Simulation summary

amorphous SiO2 bearing 4.1 Si-CH3 per nm², with adsorbed C2H4, coverage 0.69 per nm², reacted: C3H7 (with CH3 from the surface, on Si) | r2SCAN+rVV10 (remark: not checked against measurements; one small patch, and a learned potential made the glass; other products may be lower) | reactive adsorption energy from the gas (negative if exothermic) -1.22 eV
adsorbate-free Cu (111) facet, O atom (bonded to S, and to Cu of the surface) of intact adsorbed MeSO3H, θ = 1.14 nm⁻² | RPBE ΔSCF on r2SCAN+rVV10 geometries (remark: its lab check passed, but had no case like this) | core-level O 1s binding energy (from the Fermi level, calibrated to one measured line) 532.13 eV
the 180° domain wall on (11-20) in wurtzite Al0.583Sc0.208Y0.208N, the armchair inversion boundary, one random arrangement of 240 sites | LDA on r2SCAN+rVV10 geometries (remark: not checked against measurements) | wall energy 176 mJ/m² | mean barrier for the wall to move one step, held flat 124 mJ/m²
Si2 on Si-terminated RhSi(011) in the MnP structure, indexed with b < a < c | rev-vdW-DF2 | shortest bond from adsorbate Si to surface Rh 2.37 Å | shortest bond from adsorbate Si to surface Si 2.59 Å | Si-Si bond length within the adsorbate 2.45 Å
atomic O adsorbed on θ-TaN(0001), with a full layer of NH in the places of the next N, θ = 1.12 nm⁻² | r2SCAN+rVV10 (remark: the program warned about an electronic state; an idealized termination; a bond of the surface opens) | net Bader charge on the adsorbate -1.04 e | work function change on adsorption 0.67 eV | magnitude of the adsorbate's Hirshfeld spin moment 0.00 μB
TaCl5 adsorbed on bare α-Al2O3(0001), coverage 0.73 per nm², intact | RPBE-D3//r2SCAN+rVV10 (remark: not checked against measurements) | adsorption energy (negative if bound) -2.41 eV
anatase TiO2 (100) (bulk I41/amd, free-standing slab, 8 cation layers), clean film held at +2% biaxial lattice strain | r2SCAN on r2SCAN+rVV10 geometries (remark: not checked against measurements) | surface energy (mean of both faces, relative to the equally strained crystal) 0.82 J/m2 | magnitude of the difference between its faces' vacuum levels 0.00 eV
splitting of an adsorbed SiC species into atomic C and atomic Si, both adsorbed on Ir(211) | optB88-vdW//rev-vdW-DF2 (remark: not checked against measurements) | reaction energy (each species adsorbed separately) -0.88 eV
amorphous HfO2 surface with an OH density of 6.7 nm⁻², reaction O-H* + HfCp(OMe)3 → O-Hf(C5H5)(OMe)2* + MeOH (HfCp(OMe)3 = (cyclopentadienyl)trimethoxohafnium) at a full inhibitor layer of bis(dimethylamino)dimethylsilane (bound by SiMe2(NMe2)2 + H* → SiC4H12N* + C2H7N; 1.7 per nm²), surface cell area 1.19 nm², p = 10 Pa | transition-state theory on optB88-vdW//r2SCAN+rVV10 (remark: not checked against measurements; from a constrained structure, not a true saddle; includes a rearrangement of the surface; one patch of a glass that a learned potential made; the top may be a constrained point on the way into the layer; with estimated vibrations) | log10 of the rate constant of the reaction from the adsorbed state in s⁻¹ (250 °C) -0.9
bare (0001) face of ruthenium, reaction Ru(tmm)(CO)3 → Ru(tmm)(CO)2* + CO* (Ru(tmm)(CO)3 = tricarbonyl(trimethylenemethane)ruthenium) at a full inhibitor layer of trimethylamine (bound by NMe3 → C3H8N* + ½ H2; 3.2 per nm²), less one molecule per cell,, simulation cell cross-section 1.57 nm² | r2SCAN+rVV10 (remark: the inhibitors move aside, over an unknown barrier) | Bader charge of the reacting C atom at the transition state 0.47 e
perovskite SrTiO3 with 1 Al for Ti and 1 F for O in 4 formula units, lowest arrangement found, stress-free, space group P4 | r2SCAN+rVV10 (remark: not checked against measurements) | effective coordination number of Ti 5.8 | largest displacement of Ti from its ideal site 0.19 Å | mean bond length of Al 1.896 Å | shortest bond of Al 1.870 Å | effective coordination number of Al 6 | largest displacement of Al from its ideal site 0.04 Å
pseudomorphic Ni film on Ru(0001) | PBEsol (remark: the same calculation in r2SCAN+rVV10 missed its lab check on wetting) | energy per atom to add monolayer 1 from the unstrained bulk metal (negative if it wets) -0.05 eV | energy per atom to add monolayer 2 from the unstrained bulk metal 0.23 eV | energy per atom to add monolayer 3 from the unstrained bulk metal 0.22 eV | change in surface energy from the first monolayer, against the bulk metal -0.12 J/m² | binding energy per atom of the first monolayer against free atoms (positive if bound) 5.50 eV | energy per atom to bury the first monolayer under the substrate's top layer 0.55 eV